{"formula": "gas-phase reaction Ru(dmpd)2 + SiH(NH2)3 → RuH(dmpd) + Si(NH2)3(CH(C(CH2)(CH3))2)", "case": "second reactant: a molecular model of a hydride on nitride; surface modeled: silicon nitride; dmpd: 2,4-dimethylpentadienyl", "xc": "ωB97M-V//ωB97X-D3(BJ)", "remark": "another of the model's groups binds in the highest saddle, which may lie too low", "transmission coefficient κ (Eckart tunneling, highest TS, 100 °C)": 1, "transmission coefficient κ (Eckart tunneling, highest TS, 200 °C)": 1, "transmission coefficient κ (Eckart tunneling, highest TS, 300 °C)": 1, "transmission coefficient κ (Eckart tunneling, highest TS, 400 °C)": 1}
{"formula": "ligand redistribution Ti(CH3)Cl3(g) + SiH2Cl2(g) → TiH(CH3)Cl2(g) + SiHCl3(g)", "xc": "transition-state theory with Eckart tunneling on CCSD(T)//ωB97X-D3(BJ)", "remark": "not checked against measurements; its basis overbinds saddles with such heavy atoms, so the barrier is probably too low", "log10 of the high-pressure-limit rate constant (cm³ molecule⁻¹ s⁻¹) at 100 °C": -32.0, "log10 of the high-pressure-limit rate constant (cm³ molecule⁻¹ s⁻¹) at 200 °C": -28.4, "log10 of the high-pressure-limit rate constant (cm³ molecule⁻¹ s⁻¹) at 300 °C": -26.0, "log10 of the high-pressure-limit rate constant (cm³ molecule⁻¹ s⁻¹) at 400 °C": -24.3}
{"formula": "amorphous GaZnO_x (Ga/Zn = 2/1)", "case": "O atom (bonded to 3 Ga; 3.68 Å from the defect) at interstitial H (charge +1; as a hydroxyl; nearest metals Ga at 2.5 Å, Zn at 2.6 Å, Ga at 3.2 Å, Zn at 3.3 Å and Ga at 3.3 Å)", "xc": "r2SCAN", "remark": "not checked against measurements; a learned potential made the glass; includes a lasting rearrangement of the glass; without the cell's charged background, about 0.2 eV higher per unit of positive charge; with the core hole its sign may differ", "ΔE_B(O 1s, initial state) with respect to the pristine-film O average [eV]": 0.77, "initial-state O 1s core-level binding energy shift relative to the same atom in the defect-free structure [eV]": 0.09}
{"formula": "polar orthorhombic (Pca21) HfO2 with Mg on 3.12% of the cation sites and Ta on 6.25% of the cation sites", "case": "stress-free, one quasi-random Hf29Ta2MgO64 cell, uniform polarization reversal through the tetragonal structure", "xc": "HSE06 on r2SCAN+rVV10 geometries", "computed energy band gap (at the transition state) [eV]": 5.56}
{"formula": "Br-terminated Si(001)-(2×1)", "case": "neutral Sn atom on Si's site, 2.36 nm² cell", "xc": "r2SCAN+rVV10", "remark": "this method missed its lab check", "energy change on moving the atom from the ninth layer to the top layer [eV]": -0.26, "energy change on moving the atom from the ninth to the second layer [eV]": -0.10, "segregation energy to the 3rd atomic layer from the 9th, between the dimer rows (negative = energetically favored) [eV]": -0.21, "segregation energy to the 3rd atomic layer from the 9th, under a dimer row (negative = energetically favored) [eV]": 0.06, "E(layer 4, between dimer rows) − E(layer 9) [eV]": -0.19, "E_seg(9→4), site below a dimer row, negative = favourable [eV]": 0.14}
{"formula": "4H-SiC (0001) bearing a single OH on each uppermost Si atom", "case": "ordered monolayer of the aminosilane C14H16F17NSi (O-H* + R-SiMe2(NMe2) → O-SiMe2R* + HNMe2, R = 1H,1H,2H,2H-perfluorodecyl), 2.04 molecules per nm², 1 per cell", "xc": "rev-vdW-DF2", "remark": "on the hexagonally stacked one of this polytype's two terraces; the reference surface relaxed to a lower form", "N_gauche in the tails [per cell]": 0, "average number of bonds between adsorbate and surface, N_b [per molecule]": 1, "molecule–substrate bond length d(Si–O) [angstrom]": 1.67}
{"formula": "polar orthorhombic (Pca21) ZrO2 with Nd on 6.25% of the cation sites and compensating vacancies on 1.56% of the O sites", "case": "clamped to the polar phase's (111) plane at -2% biaxial strain, in its own lowest orientation, one quasi-random Zr30Nd2O63 cell", "xc": "r2SCAN", "remark": "not checked against measurements", "energy difference from the polar Pca2_1 film, E − E_film(Pca2_1) [meV per formula unit]": -0.8}
{"formula": "cubic cobalt disilicide", "sg": "Fm-3m, cubic", "case": "Ga in solid solution, rich limits set by the pure elements or spontaneous vacancies, ignoring other compounds", "xc": "RPBE on r2SCAN geometries", "remark": "the same calculation in r2SCAN missed its lab check; this route is in doubt", "Q (V_Si mechanism, equilibrium, Co-rich, from the most stable site) [eV]": 2.78, "activation energy for Si-vacancy-mediated diffusion at equilibrium under Si-rich conditions, referenced to the most stable site [eV]": 3.40}
{"formula": "zinc-blende gallium monoarsenide", "case": "Ru interstitial (Ru_i), net spin 1 μB at charge +1 and 2 μB at charge 0", "xc": "DD-r2SCAN", "remark": "such values missed their lab check", "E_em for electron capture at q = +1 (vertical, if radiative) [eV]": 0.67, "vertical photoionization energy for electron emission from charge state 0 [eV]": 1.01, "E_em for hole capture at q = 0 (vertical, if radiative) [eV]": 0.34, "vertical absorption energy for exciting a valence band electron to the defect at charge +1 [eV]": 0.68}
{"formula": "cubic trimolybdenum silicide", "sg": "Pm-3n, cubic", "case": "free-standing [110] nanowire (d = 0.87 nm), 28 atoms per repeat, as Mo21Si7, 300 K, current along the wire", "xc": "r2SCAN", "remark": "not checked against measurements", "G_ball (ΔE_F = -0.2 eV) [G₀]": 2.30, "G_ball (ΔE_F = -0.1 eV) [G₀]": 3.00, "G_ball (ΔE_F = +0.1 eV) [G₀]": 3.46, "G_ball (ΔE_F = +0.2 eV) [G₀]": 2.89}
{"formula": "amorphous InGaO_x (In/Ga = 1/1)", "case": "Ga atom (bonded to 4 O; 3.57 Å from the defect) at an O vacancy (charge 0; the missing O was bonded to 1 In and 2 Ga; nearest metals Ga at 1.5 Å, In at 1.6 Å, Ga at 2.6 Å, Ga at 3.3 Å and In at 3.4 Å)", "xc": "r2SCAN", "remark": "not checked against measurements; a learned potential made the glass; with the core hole its sign may differ", "ΔE_B(Ga 1s, initial state) with respect to the pristine-film Ga average [eV]": -0.01, "initial-state Ga 1s core-level binding energy shift relative to the same atom in the defect-free structure [eV]": 0.00}
{"formula": "amorphous InZnO_x (In/Zn = 1/5)", "case": "O atom (neighbours Zn at 1.97 Å (which has 4 O), Zn at 1.98 Å (4 O), Zn at 2.00 Å (3 O), In at 2.14 Å (5 O); 3.66 Å from the defect) at an O vacancy (charge 0; the missing O was bonded to 1 In and 3 Zn; nearest metals Zn at 1.6 Å, Zn at 1.7 Å, In at 2.2 Å, Zn at 2.6 Å and Zn at 3.1 Å), 1 eV broadening, energy scale calibrated to ZnO's measured peak", "xc": "LAK with a full core hole on r2SCAN geometries", "remark": "such values missed their lab check; a learned potential made the glass", "leading-edge position of the O K-edge XAS at σ_abs = 0.25 Mb [eV]": 531.46, "center of mass of the O K-edge XAS spectrum between 528 and 548 eV [eV]": 538.92, "O K-edge XANES peak energy (peak 1 of 4) [eV]": 532.4, "energy of the 2nd of 4 peaks in the O K-edge XANES [eV]": 535.2, "position of the 3rd of 4 oxygen K-edge X-ray absorption peaks [eV]": 539.8, "photon energy of the 4th of 4 absorption maxima at the oxygen K edge [eV]": 545.0}